DFT results

Hf3Y on amorphous ZrO2 / DFT (r2SCAN) (remark: a learned potential made the glass; this method failed a lab check: effective work function on HfO₂) / metal gate effective work function: 3.61 eV
Pt<sub>3</sub>Cu/a-Al<sub>2</sub>O<sub>3</sub> gate stack / DFT (r2SCAN) (remark: a learned potential made the glass; this method failed a lab check: effective work function on HfO₂) / metal gate effective work function: 5.23 eV
Sc/a-HfSiO<sub>4</sub> gate stack / DFT (r2SCAN) (remark: a learned potential made the glass; this method failed a lab check: effective work function on HfO₂) / metal gate effective work function: 3.59 eV
Ca/a-ZrO<sub>2</sub> gate stack / DFT (r2SCAN) (remark: a learned potential made the glass; this method failed a lab check: effective work function on HfO₂) / metal gate effective work function: 3.55 eV